Simulation summary

| Crystal | Symmetry | Case | Method | Average outward displacement of the defect's nearest neighbors [Å] | Largest host-atom relaxation distance [Å] |
|---|---|---|---|---|---|
| Cd1 Mg1 O6 Zn4 | P3m1 | neutral zinc vacancy defect (Vac$_\text{Zn}$) (site 2 of 4), cell size N$_{atoms}$ = 36 | DFT-PBE | 0.359 | 0.397 |
| Al1 B1 P1 Sb1 | Pmm2 | neutral aluminum vacancy defect (Vac$_\text{Al}$), cell size N$_{atoms}$ = 32 | DFT-PBE | -0.187 | 0.323 |